DFT results

We ran ωB97X-D3(BJ) on the transition state of the gas-phase oxygen transfer Pt(acac)2 + N2O → PtO(acac)2 + N2 (singlet path; acac: acetylacetonate) and found that its magnitude of the imaginary wavenumber is 678 cm-1 and its Hirshfeld group charge Q of the atoms originating from the first reactant is 0.25 e.

When an O atom (bonded to 1 Ga and 2 Zn at 1.79 to 1.97 Å) in amorphous Ga-Zn-O with Ga:Zn = 1:2 (defect-free, quenched sample 5) is calculated with r2SCAN with semicore states (remark: such values missed their lab check; a learned potential made the glass), the ¹⁷O quadrupolar coupling constant C_Q is 5.53 MHz.